Calculated properties

DFT (PBE) gives Cd2As3I (C2/c) (+4.5% biaxial strain in the (001) plane, other dimensions held) an orientationally averaged effective hole mass (harmonic average) of 0.483 m0.
r2SCAN meta-GGA predicts that ThO2 (Fm-3m) (+2% biaxial strain in the (001) plane) has an orientationally averaged effective hole mass (harmonic average) of 1.284 m0, a strain energy per atom of 14.85 meV/atom and an average in-plane stress (σ$_{xx}$ + σ$_{yy}$)/2 (tensile > 0) of 7.952 GPa.
r2SCAN+rVV10 predicts that Ge$_2$Y$_2$Te$_5$ (P$\bar{3}$m1) has an orientationally averaged effective hole mass (harmonic average) of 1.556 m0.
revPBE gives hexagonal Y$_2$O$_3$ (P$\bar{3}$m1) (under biaxial strain of -0.5% in the (0001) plane) an orientationally averaged effective hole mass (harmonic average) of 0.919 m0, a strain energy per atom of 0.713 meV/atom and an average in-plane stress (σ$_{xx}$ + σ$_{yy}$)/2 (tensile > 0) of -1.352 GPa.
r2SCAN meta-GGA gives Al$_3$B$_5$N$_8$ (Pmm2) (remark: doubtful) an orientationally averaged effective hole mass (harmonic average) of 1.091 m0.
DFT (PBE) predicts that GeWO$_5$ (I4mm) (at p = 4 GPa) (remark: doubtful) has an orientationally averaged effective hole mass (harmonic average) of 1.465 m0.
DFT-LDA predicts that Rb$_5$AgTe$_3$ (P$\bar{6}$2m) (remark: doubtful) has an orientationally averaged effective hole mass (harmonic average) of 2.882 m0.
DFT-LDA predicts that ScAlZrO5 (Amm2) (at 6 GPa) has an orientationally averaged effective hole mass (harmonic average) of 1.565 m0.